Computed values

formula & symmetry & theory & mean Bader charge (Zr) [e] & mean Bader charge (Ni) [e] & mean Bader charge (Rh) [e] & mean Bader charge (Pd) [e] \\
\hline
NiPdRhZr & Pmmm & DFT-r2SCAN & 1.72 & -0.24 & -0.77 & -0.71 \\